Formula & System & Method & Remark & Nuclear quadrupole coupling constant C_Q of ¹⁷O [MHz] \\
\hline
amorphous InGaZnO$_{4}$ & O atom (bonded to 2 In and 2 Zn; to 2 In and 1 Zn without the defect; 3.94 Å from the defect) at an O vacancy (charge +2; the missing O was bonded to 1 In, 1 Ga and 1 Zn; nearest metals Zn at 2.0 Å, Ga at 2.3 Å, In at 2.5 Å, Ga at 3.1 Å and Ga at 3.3 Å) & LAK on r²SCAN geometries & such values missed their lab check; a learned potential made the glass & -2.04 \\